How well do first-principles methods describe cubic KBiO3 (Pn-3)?

Lattice constant a: calculated: r2SCAN meta-GGA 10.04 Å | experiment: 10.016 Å (KSbO3 type)